Task: estimate the HSE06 ΔSCF on r²SCAN+rVV10 geometries result for a Si atom (in a molecule with no bond to the surface; bonded to O and 3 C) of intact adsorbed SiMe3(OMe) on Si(100)-(2×1):H,OH with one of each on every dimer and all OH along the same edge of the row (coverage 0.85 × 10¹⁴ cm⁻²) (remark: its lab check passed, but had no case like this; the surface is metastable, as it has a lower form).
Answer: E_B(Si 2p3/2) (adsorbate-free surface E_vac = 0, calibrated to one experimental line) 106.24 eV and Si 2p3/2 binding energy shift relative to the substrate peak 2.56 eV

Task: estimate the RPBE ΔSCF on r²SCAN+rVV10 geometries result for a surface Si atom (bonded to Si and 4 Ti, and to Sn of the adsorbate; level with the adsorbate-free surface's top heavy atom; one of 2 alike) beside reacted SnCl4 (split into Cl2Sn (on Si and Ti) and 2 × Cl (on Ti)) on bare C54-phase TiSi2(001) (coverage 0.64 × 10¹⁴ cm⁻²) (remark: its lab check passed, but had no case like this; the thin slab distorts; the surface is metastable, as it has a lower form; other products may be lower).
Answer: BE(Si 2p3/2) relative to the Fermi edge with single-line experimental calibration 99.28 eV and Si 2p3/2 binding energy shift relative to the substrate peak 0.21 eV

Q: What does HSE06 ΔSCF on r²SCAN+rVV10 geometries give for a Si atom (in C6H18ClInSbSi2; bonded to 3 C and Sb; one of 2 alike) of the adsorbed product of the step O-InCl2* + Sb(SiMe3)3 → O-InCl(Sb(SiMe3)2)* + SiMe3Cl (earlier: InCl3 monomer binds at O-H and loses Cl as HCl) on α-cristobalite SiO2(101) with 4.9 single silanols per nm² (coverage 0.61 per nm²) (remark: its lab check passed, but had no case like this; the product may have lower forms; less sure, as electrons probably drifted into a level that the hole pulls down)?
A: The E_B(Si 2p3/2) (adsorbate-free surface E_vac = 0, calibrated to one experimental line) is 105.69 eV and the Si 2p3/2 binding energy shift relative to the substrate peak is -3.00 eV.

Q: What does PBEsol ΔSCF on r²SCAN+rVV10 geometries give for a surface Si atom (bonded to 3 N, and to F of the adsorbate; 0.4 Å below the adsorbate-free surface's top heavy atom) beside intact adsorbed SF6 on bare β-Si3N4 (0001) surface (coverage 0.67 × 10¹⁴ cm⁻²) (remark: its lab check passed, but had no case like this; the surface is metastable, as it has a lower form; at best metastable, as a reacted form is lower)?
A: The E_B(Si 2p3/2) (adsorbate-free surface E_vac = 0, calibrated to one experimental line) is 107.45 eV and the Si 2p3/2 binding energy shift relative to the substrate peak is 0.72 eV.

Q: What does HSE06 ΔSCF on r²SCAN+rVV10 geometries give for a Si atom (in C2H8NSi; bonded to 2 H and N, and to N of the surface) of reacted SiH3(NMe2) (split into C2H8NSi (on Al and N) and H (on Al)) on bare, unpassivated (10-10) AlN (coverage 1.08 × 10¹⁴ cm⁻²) (remark: its lab check passed, but had no case like this; other products may be lower)?
A: The E_B(Si 2p3/2) (adsorbate-free surface E_vac = 0, calibrated to one experimental line) is 106.40 eV.

Q: What does r²SCAN ΔSCF on r²SCAN+rVV10 geometries give for a Si atom (in SiH3; bonded to 3 H, and to O of the surface) of the adsorbed product of the step O-H* + SiH3(NiPr2) → O-SiH3* + HNiPr2 on hydroxylated monoclinic (-111) HfO2 with surface densities of 2.3 × 10¹⁴ cm⁻² terminal OH, 2.3 × 10¹⁴ cm⁻² bridging OH and 2.3 × 10¹⁴ cm⁻² H2O (coverage 0.76 × 10¹⁴ cm⁻²) (remark: its lab check passed, but had no case like this; the product may have lower forms)?
A: The E_B(Si 2p3/2) (adsorbate-free surface E_vac = 0, calibrated to one experimental line) is 106.11 eV.

Task: estimate the PBEsol ΔSCF on r²SCAN+rVV10 geometries result for a surface Si atom (bonded to 4 Ni and Si, and to N of the adsorbate; 0.2 Å above the adsorbate-free surface's top heavy atom) beside intact adsorbed Ta(NMe2)5 on bare (010) surface of NiSi (space group Pnma, b < a and b < c) (coverage 0.44 × 10¹⁴ cm⁻²) (remark: its lab check passed, but had no case like this; the thin slab distorts; the surface is metastable, as it has a lower form; at best metastable, as a reacted form is lower).
Answer: BE(Si 2p3/2) relative to the Fermi edge with single-line experimental calibration 100.11 eV and Si 2p3/2 binding energy shift relative to the substrate peak 0.34 eV

Q: What does r²SCAN ΔSCF on r²SCAN+rVV10 geometries give for a surface Si atom (bonded to 3 Co and Si, and to Co of the adsorbate; 0.1 Å above the adsorbate-free surface's top heavy atom) beside intact adsorbed Co2(CO)8 on clean CoSi2(111) with the surface stacking sequence Si/Co/Si (coverage 0.91 × 10¹⁴ cm⁻²) (remark: its lab check passed, but had no case like this; at best metastable, as a reacted form is lower)?
A: The BE(Si 2p3/2) relative to the Fermi edge with single-line experimental calibration is 99.21 eV, the Si 2p3/2 binding energy shift relative to the substrate peak is -0.18 eV, the initial-state contribution to the Si 2p3/2 core-level shift relative to the substrate peak is -0.04 eV and the relaxation contribution to the Si 2p3/2 chemical shift with respect to the substrate peak is -0.14 eV.

Q: What does r²SCAN ΔSCF on r²SCAN+rVV10 geometries give for a Si atom (in C3H9Si; bonded to 3 C, and to O of the surface) of reacted SiHMe3 (split into C3H10OSi (with OH from the slab, with no bond to the surface) and H (on Si)) on Si0.5Ge0.5(100), with OH on each dimer's Si and H on its Ge, on alternate sides of the row (coverage 0.82 per nm²) (remark: its lab check passed, but had no case like this; one random arrangement of the alloy; other products may be lower)?
A: The E_B(Si 2p3/2) (adsorbate-free surface E_vac = 0, calibrated to one experimental line) is 105.15 eV, the Si 2p3/2 binding energy shift relative to the substrate peak is 1.51 eV, the initial-state contribution to the Si 2p3/2 core-level shift relative to the substrate peak is -0.55 eV and the relaxation contribution to the Si 2p3/2 chemical shift with respect to the substrate peak is 2.06 eV.